compound & symmetry & system & functional & result & expt. \\
\hline
LaSnBi & Cmcm & pair: Bi Sn & PET-MAD, in a cluster expansion on structures that the potential relaxed and DFT didn't & disordering temperature T_dis (MLIP-CE) 280 K; complete disordering temperature (MLIP-based cluster expansion) 3470 K; antisite fraction at 1000 K from an MLIP-based cluster expansion 35.5 %; energy of ordering from the cluster expansion of a machine-learned force field 14 meV per atom & - \\
manganese nitrate & Pa-3 & - & DFT-r2SCAN & formation enthalpy -0.69 eV per atom & Mn(NO3)2 (orthorhombic): formation enthalpy -576.3 kJ/mol \\